Nd2Mo2O7 [I41/a]
functional: r2SCAN+U
mean Bader effective charge Q$_{B}$ of Nd: 2.23 e
mean Bader effective charge Q$_{B}$ of Mo: 2.37 e
mean Bader effective charge Q$_{B}$ of O: -1.32 e

tetragonal Ni2 Pd1 Ti1 [P4/mmm]
functional: r2SCAN meta-GGA
CIELAB lightness L*: 85
a* (CIELAB colour): -1
colour coordinate b*: -1
CIELAB chroma: 2

orthorhombic Al1 Ni1 Ru1 Zn1 [Pmmm]
functional: r2SCAN meta-GGA
rigidity modulus: 101 GPa
modulus of elasticity in tension: 258 GPa
Poisson ratio (ν): 0.28
theoretical density: 8.35 g/cc
hydrostatic bulk modulus: 194 GPa
elastic anisotropy (universal index): 0.65

tetragonal Au1 Ca4 In3 [P4/mmm]
functional: r2SCAN meta-GGA
optical reflectivity R at 450 nm: 52 %
optical reflectivity R at 550 nm: 56 %
optical reflectivity R at 633 nm: 66 %
optical reflectivity R at 650 nm: 68 %

cubic H1 N1 Th1 [F$\bar{4}$3m]
functional: r2SCAN meta-GGA
first-neighbor distance r(Th–H): 2.42 Å
first-neighbor distance r(Th–N): 2.42 Å

triclinic Co1 Cu3 F12 Rb2 [P$\bar{1}$]
functional: r2SCAN+U
local magnetic moment on Co: 3.06 Bohr magnetons

orthorhombic Si1 W2 [Fddd]
functional: r2SCAN meta-GGA
ε$_{2}$ at 0.5 eV excluding the intraband (Drude) term: 113
ε$_{2}$ at 0.75 eV excluding the intraband (Drude) term: 71
ε$_{2}$ at 1 eV excluding the intraband (Drude) term: 51
ε$_{2}$ at 1.25 eV excluding the intraband (Drude) term: 38
ε$_{2}$ at 1.5 eV excluding the intraband (Drude) term: 28
ε$_{2}$ at 2 eV excluding the intraband (Drude) term: 22

orthorhombic Au2 Ba1 Zn1 [Pnma]
functional: r2SCAN meta-GGA
intraband plasma frequency: 3.60 eV
rms band velocity at the Fermi level: 5.25 ×10⁵ m/s
product of resistivity and mean free path: 21.7 ×10⁻¹⁶ Ω m²
smallest principal plasma frequency: 3.11 eV
maximum plasma frequency: 4.41 eV
ρλ along the most favorable axis: 14.6 ×10⁻¹⁶ Ω m²